Simulation summary

When a single Cu adatom at an Al-substituted B-type step of Cu(111), with every second edge atom replaced by Al is calculated with r2SCAN+rVV10 (remark: this method missed its lab check on metal adatoms; the added element's arrangement is assumed), the step-foot adsorption energy, E_ads = E(slab+atom) − E(slab) − E(atom) is -3.848 eV.
We ran RPBE on a single Mo adatom at a close-packed step of Ir(100) (remark: the same calculation in r2SCAN+rVV10 missed its lab check on metal adatoms) and found that its step-foot adsorption energy, E_ads = E(slab+atom) − E(slab) − E(atom) is -5.982 eV.
We ran r2SCAN+rVV10 on a single adsorbed Ru atom at a B step on Ru(0001) with a triangular microfacet and an ordered Si in every third edge site (remark: this method missed its lab check on metal adatoms; functionals disagree on its spin; the slab's magnetism may be an artefact; the added element's arrangement is assumed) and found that its step-foot adsorption energy, E_ads = E(slab+atom) − E(slab) − E(atom) is -5.773 eV.